Computed values

[PBEsol] LiCuO2 (C2/m), at 5 GPa: calculated minimum vertical band gap = 0.681 eV
[GW (G0W0@LDA)] HfSnO4 (P-4m2), at 3 GPa: calculated minimum vertical band gap = 3.379 eV